Relaxed structures from a DFT study of the gas-phase ligand exchange Hf(N(CH3)2)4 + AlH(CH3)2 → HfH(N(CH3)2)3 + Al(N(CH3)2)(CH3)2

They can include metastable forms and fragments. Learned potentials proposed many of the starting structures.

The products' complex (1 Al, 10 C, 31 H, 1 Hf and 4 N atoms, singlet), relaxed in ωB97X-D3(BJ):
47
pbc="F F F"
Hf 0.909 -0.24 0.025
C -0.731 -1.809 2.426
H -1.642 -1.945 3.04
H -0.604 -2.693 1.789
H 0.134 -1.767 3.112
N -0.816 -0.592 1.609
C -0.992 0.561 2.503
H -1.915 0.467 3.105
H -0.142 0.659 3.201
H -1.063 1.5 1.938
C -1.076 1.68 -1.057
H -2.057 2.033 -1.421
H -0.294 2.131 -1.696
H -0.953 2.069 -0.036
N -0.991 0.214 -1.076
C -1.146 -0.262 -2.454
H -1.028 -1.352 -2.5
H -0.389 0.196 -3.113
H -2.149 -0.014 -2.848
C 3.034 0.546 -2.187
H 4.037 0.076 -2.245
H 3.114 1.423 -1.526
H 2.788 0.91 -3.206
N 2.037 -0.376 -1.687
C 1.927 -1.56 -2.516
H 2.889 -2.105 -2.579
H 1.191 -2.266 -2.095
H 1.61 -1.322 -3.552
C 2.556 0.721 2.078
H 2.426 -0.383 2.097
H 2.23 1.096 3.067
H 3.643 0.904 1.979
N 1.796 1.299 0.987
C 1.913 2.729 0.872
H 1.517 3.251 1.766
H 1.353 3.093 -0.004
H 2.967 3.047 0.745
Al -2.145 -0.684 0.217
C -3.762 0.373 0.587
H -3.556 1.413 0.894
H -4.364 -0.083 1.393
H -4.417 0.423 -0.301
C -2.288 -2.554 -0.386
H -2.899 -2.65 -1.3
H -1.306 -3.014 -0.603
H -2.766 -3.188 0.381
H 1.419 -1.957 0.576

An intermediate (1 Al, 10 C, 31 H, 1 Hf and 4 N atoms, singlet), relaxed in ωB97X-D3(BJ):
47
pbc="F F F"
Hf -0.352 -0.178 -0.352
C -0.137 1.684 1.869
H -0.94 0.968 2.127
H 0.26 2.067 2.825
H -0.591 2.518 1.31
N 0.903 1.017 1.073
C 1.869 1.984 0.556
H 2.351 2.548 1.376
H 1.382 2.712 -0.118
H 2.663 1.464 0.002
C -2.418 2.084 -0.826
H -2.297 3.133 -0.483
H -3.166 2.097 -1.644
H -2.851 1.508 0.008
N -1.163 1.5 -1.253
C -0.592 2.224 -2.369
H 0.352 1.764 -2.699
H -1.272 2.237 -3.245
H -0.374 3.283 -2.114
C 1.878 -0.533 -2.427
H 2.785 -1.156 -2.307
H 2.106 0.454 -1.99
H 1.716 -0.382 -3.513
N 0.727 -1.13 -1.783
C 0.426 -2.455 -2.291
H -0.451 -2.874 -1.772
H 1.271 -3.151 -2.132
H 0.205 -2.439 -3.376
C -2.958 -1.352 -1.027
H -2.509 -0.924 -1.942
H -3.171 -2.42 -1.232
H -3.929 -0.839 -0.875
N -2.066 -1.188 0.106
C -2.609 -1.738 1.327
H -1.898 -1.61 2.158
H -2.816 -2.823 1.233
H -3.562 -1.247 1.612
Al 1.559 -0.582 1.948
C 3.287 -1.091 1.162
H 3.272 -1.09 0.059
H 3.574 -2.11 1.474
H 4.104 -0.419 1.482
C 1.314 -0.524 3.898
H 1.64 -1.471 4.361
H 1.915 0.277 4.363
H 0.266 -0.364 4.204
H 0.298 -1.433 1.238

The reactants' complex (1 Al, 10 C, 31 H, 1 Hf and 4 N atoms, singlet), relaxed in ωB97X-D3(BJ):
47
pbc="F F F"
Hf -0.325 -0.178 -0.351
C 0.368 1.492 2.177
H -0.121 0.62 2.636
H 1.108 1.884 2.897
H -0.398 2.273 2.027
N 1.01 1.106 0.911
C 1.727 2.239 0.317
H 2.556 2.57 0.971
H 1.06 3.1 0.154
H 2.157 1.947 -0.65
C -1.368 2.695 -0.968
H -0.806 3.525 -1.443
H -2.445 2.896 -1.134
H -1.188 2.762 0.116
N -0.974 1.405 -1.492
C -1.224 1.342 -2.922
H -0.976 0.348 -3.316
H -2.29 1.538 -3.154
H -0.627 2.094 -3.475
C 1.371 -0.913 -2.687
H 2.295 -1.505 -2.551
H 1.621 0.132 -2.43
H 1.1 -0.929 -3.761
N 0.286 -1.397 -1.855
C -0.08 -2.765 -2.142
H -0.926 -3.085 -1.511
H 0.76 -3.466 -1.961
H -0.395 -2.891 -3.196
C -3.018 0.231 1.025
H -2.687 1.251 0.78
H -3.982 0.067 0.503
H -3.221 0.201 2.114
N -2.021 -0.751 0.643
C -2.456 -2.091 0.984
H -1.729 -2.848 0.657
H -3.425 -2.335 0.507
H -2.586 -2.215 2.078
Al 2.217 -0.398 1.227
C 3.211 -0.173 2.906
H 2.56 -0.237 3.795
H 3.737 0.796 2.955
H 3.982 -0.955 3.017
C 0.889 -1.92 1.368
H 0.225 -1.886 2.246
H 0.349 -2.422 0.549
H 1.672 -2.666 1.608
H 3.008 -0.488 -0.172
